DFT results

B3LYP-D4/C-PCM with no outer waters predicts that [Ge(H3SiO4)2(OH)3]⁻(aq) (trigonal bipyramidal, singlet, ligand bound by 2 O, protonated at O ×6; ligand, in any protonation state: silicate) has a distance from Ge to the nearest O donor atom of the ligand of 1.818 Å, a longest bond length from Ge to the ligand's O of 1.890 Å, a smallest Ge–O bond length to a hydroxido ligand of 1.810 Å and a longest Ge–OH bond length of 1.903 Å.